crystal, space group, system, theory, remark, result
O_i in a-In-Ga-Zn-O (In:Ga:Zn = 5:1:6), -, "at a site where it rests at charge 0 as a peroxide ion, with O bonded to Zn at 2.00 Å, In at 2.18 Å, and O bonded to Zn at 2.05 Å, In at 2.20 Å, In at 2.34 Å, Fermi level at the conduction band minimum, against ½O2", HSE06 hybrid DFT, "a learned potential made the glass; not checked against measurements, and a related check on crystals missed; a single hole may be bound too weakly; one site in one model; includes a lasting rearrangement of the glass", formation energy (charge -1) 0.54 eV
"OH-terminated SiO₂(101) (α-cristobalite, single silanols, 4.9 OH nm⁻²)", -, "etch step (*O)SnF3 + HF(g) + H2O(g) → *OH + H2O(g) + SnF4(g) (HF breaking the last Sn-O back bond, with H2O as the proton's relay; once the site has reacted with 2 HF; Sn in place of the reacting Si atom; the site also has a dative bond to *OH), 1.63 nm² cell", rev-vdW-DF2//r²SCAN+rVV10, "not checked against measurements; a lower adsorbed state, with the proton already passed, may exist; a proton is already shared or passed in the adsorbed state", co-adsorption energy of both molecules before reaction (negative if bound) -1.63 eV
gas-phase reaction [CaI2]2 → 2 CaI2, -, -, a collision-limit estimate on PBE0-D3(BJ), not checked against measurements, log10 of an upper bound on the high-pressure rate constant in s⁻¹ (200 °C) -4.2; log10 of an upper bound on the high-pressure rate constant in s⁻¹ (300 °C) -0.4; log10 of an upper bound on the high-pressure rate constant in s⁻¹ (400 °C) 2.2
isolated Ca⁰–Tl⁰ atom pair, -, "lowest electronic state found, the interaction energy over the bare nuclei's repulsion", scalar-relativistic r²SCAN, "not checked against measurements; lacks spin-orbit coupling, which matters here", screening function (1 Å apart) 0.00780; screening function (1.1 Å apart) 0.00573; screening function (1.2 Å apart) 0.00425; screening function (1.3 Å apart) 0.00317; screening function (1.4 Å apart) 0.00237; screening function (1.5 Å apart) 0.00177
bare Ru(0001) slab, -, "C atom (bonded to 3 H and C) of intact adsorbed butanal, coverage 0.99 per nm²", r²SCAN ΔSCF on r²SCAN+rVV10 geometries, not checked against measurements, "initial-state part of the C 1s shift (relative to C bonded to 3 H and C in gaseous butanal, after adding the adsorbate-free surface's work function) 0.91 eV"
SiI₂N(C(CH₃)(NCH(CH₃)₂))(CH(CH₃)₂)* on Ni/Si-terminated NiSi(111), -, -, rev-vdW-DF2, this method missed its lab check, "formation energy (against CH4(g), NH3(g), SiH4(g), HI(g) and H2(g)) 2.42 eV"
"β-Si₃N₄(0001) terminated by 6.0 NH₂ and 6.0 NH per nm², after substitution of 6.0 NH₂ per nm² by F", -, 1.50 nm² cell, HSE06//r²SCAN+rVV10, -, highest occupied level of the slab (relative to vacuum) -6.91 eV; lowest unoccupied level of the slab (relative to vacuum) -1.86 eV
In₂O₃ in the amorphous phase, -, "O atom (neighbours In at 2.08 Å (which has 5 O), In at 2.28 Å (6 O), In at 2.32 Å (6 O), In at 2.52 Å (6 O)), defect-free, quenched sample 2, 1 eV broadening, energy scale calibrated to ZnO's measured peak", r²SCAN with a full core hole, such values missed their lab check; a learned potential made the glass, onset of the O K-edge absorption (where the cross-section reaches 0.25 Mb) 530.88 eV; centroid of the O K-edge absorption (over 528 to 548 eV) 537.72 eV; peak energy of the O K-edge absorption (the only peak) 534.5 eV
gas-phase negative ion formation via e⁻ + RuI₂ → RuI + I⁻, -, -, r²SCAN-D4//ωB97X-D3(BJ), not checked against measurements, thermochemical threshold energy at 0 K -0.02 eV
the aqueous cleavage of the Si-O bond of Si(OH)3-OSiH3 (a cluster model of SiO2) by HF, -, "2 further explicit waters, etchant at 1 mol/L, associative path", DLPNO-CCSD(T)/CBS//B3LYP-D4 plus ωB97M-V/SMD solvation, this method missed its lab check, "Gibbs energy barrier at 25 °C (largest rise from the reactants or any minimum reached first) 72.3 kJ/mol; log10 of the Eyring rate per bond in s⁻¹ (25 °C, 1 mol/L of etchant) 0.1"
W(110) (clean surface), -, "reaction Hf(MeCp)2Me(OMe) → Hf(MeCp)2(OMe)* + Me* (Hf(MeCp)2Me(OMe) = methoxo(methyl)bis(methylcyclopentadienyl)hafnium) at a full inhibitor layer of acetylacetone (enol) (bound by Hacac → C5H7O2* + ½ H2; 2.7 per nm²), 1.48 nm² cell, gas at 10 Pa", transition-state theory on rev-vdW-DF2//r²SCAN+rVV10, "not checked against measurements; a higher saddle may lie on the way; from a constrained structure, not a true saddle; the inhibitors move aside, over an unknown barrier; with estimated vibrations", log10 of the rate constant of the reaction from the adsorbed state in s⁻¹ (250 °C) -15.9
Mo, Im3̄m, "under a constant hydrostatic pressure of 4 GPa, in tension along [111], other stresses relaxed, stress and strain counted from the hydrostatic state", r2SCAN meta-GGA, -, "transverse strain (perpendicular to the load and to [1-10], at 1% tensile strain) -0.3 %; transverse strain (perpendicular to the load and to [1-10], at 2.5% tensile strain) -0.8 %; transverse strain (perpendicular to the load and to [1-10], at 5% tensile strain) -1.6 %; transverse strain (perpendicular to the load and to [1-10], at 7.5% tensile strain) -2.3 %; transverse strain (perpendicular to the load and to [1-10], at 10% tensile strain) -3.0 %; transverse strain (perpendicular to the load and to [1-10], at 12.5% tensile strain) -3.7 %"
sphalerite-type Al₀.₇₅Sc₀.₂₅N with 4.17% Be occupancy of the cation sites and 4.17% O occupancy of the anion sites, -, "stress-free, one quasi-random Al34Sc12Be2N46O2 cell", DFT (PBEsol), not checked against measurements, lattice constant a 4.481 Å
clean C54-TiSi₂(001) surface, -, "reaction SiMe2(NMe2)2 → C6H17N2Si* + H* (by C-H scission; SiMe2(NMe2)2 = bis(dimethylamino)dimethylsilane), 1.57 nm² cell, gas at 10 Pa", transition-state theory on rev-vdW-DF2//r²SCAN+rVV10, this method missed its lab check on sticking probabilities; assumes that the H is carried off; other bonds change too; the slab has a lower form, "log10 of the net rate per site in s⁻¹, ignoring competing reactions (150 °C) 1.4; log10 of the net rate per site in s⁻¹, ignoring competing reactions (250 °C) 0.4; log10 of the net rate per site in s⁻¹, ignoring competing reactions (350 °C) -0.2; log10 of the net rate per site in s⁻¹, ignoring competing reactions (450 °C) -0.6"
Σ3 (110) twist grain boundary in CsCl-type IrAl, -, -, DFT (PBEsol), not checked against measurements, grain boundary energy 0.663 J/m²
COS adsorbed on bare anatase TiO2(101), -, "coverage 0.86 per nm², intact", r²SCAN+rVV10, not checked against measurements, adsorption energy (negative if bound) -0.50 eV
"H2O impurity (one molecule, intact or as two OH) in amorphous InGaZnO₄ from a 3 K/ps quench", -, "at a site beside a void where it rests at charge 0 as two hydroxyls, with O bonded to In at 2.18 Å, In at 2.31 Å, Zn at 2.38 Å, and O bonded to Zn at 2.05 Å, In at 2.12 Å, In at 2.38 Å, Fermi level at the conduction band minimum, against water vapour", HSE06 hybrid DFT, "a learned potential made the glass; not checked against measurements, and a related check on crystals missed; without dispersion; one site in one model", formation energy (charge 0) -0.38 eV
gaseous FeCp, -, name: (cyclopentadienyl)iron, ωB97M-V//ωB97X-D3(BJ), not checked against measurements, anion vertical detachment energy 0.90 eV
(110)-oriented silicon terminated with one hydrogen per topmost surface atom, -, "reaction Si-H* + SiH3Cl → Si-Cl* + SiH4, 1.25 nm² cell", ωB97M-V//r²SCAN+rVV10, not checked against measurements, reaction energy (from the separated reactants to the adsorbed products) -0.21 eV; reaction energy (from the separated reactants to the separated products) -0.06 eV; desorption energy of the gaseous product 0.15 eV
gaseous trimethylaluminium (AlMe3), -, "C atom (bonded to 3 H and Al; one of 3 alike), isolated molecule", r²SCAN on r²SCAN+rVV10 geometries, -, "Bader charge of C (ground state) -0.77 e; Bader charge of C (with the core hole, counting its charge) -1.38 e"
TiF₂(a) → TiF(a) + F(a) on the Al-terminated (110) face of Al₃Ti, -, -, RPBE//rev-vdW-DF2, this method puts whole depositions too far uphill, reaction energy (each species adsorbed separately) 0.44 eV
gas-phase reaction AsCl2(NCO) → AsCl2 + NCO, -, -, CCSD(T)//PBE0-D3(BJ), not checked against measurements, bond dissociation enthalpy at 298 K 311.6 kJ/mol
gaseous CuMe2, -, name: dimethylcopper, ωB97X-D3(BJ), -, Cu-C distance (center to ligand) 1.938 Å; C-Cu-C angle 130 degrees
aqueous reaction H3PO4 + Ti(NH2)3(NHTi(NH2)3) → Ti(NH2)4 + Ti(NH2)3(OP(O)(OH)2), -, "undissociated molecules at 1 mol/L in pure water, no explicit solvent", LC-ωPBE-D3(BJ)/SMD//B3LYP-D4, checked against only a few measurements, Gibbs energy of reaction at 25 °C -129.3 kJ/mol